{"formula": "wurtzite gallium mononitride", "sg": "P63mc", "case": "pair made of interstitial Be and a Mn dopant on a Ga site, charge +2, Cs symmetry, local vibrational mode: the 5th highest of 7, in a phonon gap", "xc": "r2SCAN meta-GGA", "share of the mode's kinetic energy (on a Ga 2.27 Å from the defect's Be, the lower in share of 2 such)": 0.03, "angle of the motion from the c axis (for the defect's Be) [degrees]": 4}